With r2SCAN-L, we obtain for Ni5Sc [F-43m, no. 216] a ΔEf of -0.24 eV atom⁻¹.

With SevenNet-0+D3(BJ) (machine-learned potential), we obtain for ZnBe3Te4 [P-43m, no. 215] a volume of 23.2 Å³ per atom.

Calculations on AuAg2RbS2 [C2/m, no. 12] with PET-OMat-S (machine-learned potential) (remark: without LO-TO splitting) yield a highest Γ-point phonon frequency of 335 cm⁻¹.

With r²SCAN, we obtain for TiNbCSi [Pmm2] a volume of 14.0 Å³ per atom.

Calculations on YNaAs2O7 [C2, no. 5] (uniaxial strain ∥ [100]: +2%, transverse dimensions constant) with HSE yield a theoretical lowest direct bandgap of 5.810 eV.

Calculations on CuAg2PS4 [I-4, no. 82] with HSE yield a me* of 0.24 m0.

Calculations on AlIn3N2Sb2 [Pmm2, no. 25] with r²SCAN yield a calculated density of 5.980 g/cm³, a ⟨dNN⟩ of 2.342 Å, an a-axis lattice constant of 3.622 Å, a lattice constant b of 4.199 Å, a cell parameter along the c axis of 11.74 Å and an average distance from the N site to its 4 nearest neighbors of 2.196 Å.

Calculations on Al2SrTe4 [I422, no. 97] (-2.25% (001) biaxial strain) with WC yield a volume of 31.2 Å³ per atom.

With HSE, we obtain for Cs2K2BeAs2 [R-3m] a ΔEf of -0.46 eV atom⁻¹.

With BEEF-vdW, we obtain for SnCaBa [P-1, no. 2] (remark: doubtful: it relaxed to a cell whose proportions differ from the given one's by over 8%) a density of states N(E) averaged over approximately EF ± 0.4 eV of 0.868 states/eV per atom.

Calculations on Ti2HfC [Cmmm, no. 65] with GGA-PBEsol yield a volume of 15.2 Å³ per atom.

Calculations on Sr2Y2LiAgSe6 [Amm2] with GGA-PBEsol yield a volume of 24.4 Å³ per atom.

With r2SCAN+SOC, we obtain for Cu3Ru3W2 [Amm2, no. 38] a density of states N(E) averaged over approximately EF ± 0.2 eV of 0.622 states/eV per atom.

With WC, we obtain for Cs2La2ZnCdTe6 [Amm2] (remark: doubtful: it includes the strain energy of another functional's geometry) a ΔEf of -1.13 eV atom⁻¹.

With optB88-vdW, we obtain for clausthalite (PbSe) (remark: without LO-TO splitting) a highest Γ-point phonon frequency of 44 cm⁻¹. When PbSe (Fm-3m) is measured, the zone-centre TO phonon is 44 cm⁻¹ (300 K).

Calculations on SnCu2MgTeSe3 [Cm, no. 8] with SOGGA11-X yield a theoretical energy band gap of 2.73 eV.